First-principles data

Calculations on Sc4GeSe3 (Cmmm) with r2SCAN meta-GGA yield a volume of 21 Å³/atom.